Computed values

r²SCAN+rVV10 gives the (01-15) surface plane of TlZrTe2 (space group R3m) a surface energy γ of 0.5 J/m². DFT-PBEsol gives EuF3 (space group P63/mmc) a Hubbard-I f-to-conduction-band excitation energy of 9.6 eV.